First-principles data

We ran MACE-MPA-0 (machine-learned potential) on PbTa₄C₄Sn in #156 and found that its VRH shear modulus G is 23.01 GPa, its Hill-averaged Young's modulus is 64.88 GPa, its c11 is 165.6 GPa, its c12 is 133.3 GPa, its c13 is 74.71 GPa and its c33 is 186.4 GPa.

When GaCuBr₄ in #10 is calculated with RPBE+D3, the calculated E_gap is 0.4 eV.